DFT results

formula  system  functional  remark  (+2/+1) charge transition level above the VBM of 4H-SiC [eV]
C on Si's site near the interface of nitrided SiO2 on the polar faces of 4H-SiC  1.9 Å into the amorphous SiO2 from interface 2, the C face, (000-1), of 4H-SiC against nitrided SiO2, at a site bonded to 4 O  TASK  one site in one model; one charge is only metastable; the same calculation in HSE06 missed its lab check  -0.08